DFT results

CuGa7As6Te2 (P-4m2, no. 115) | a fit to the RPA's screening (on r²SCAN's bands) | screening parameter 1.18 Å⁻¹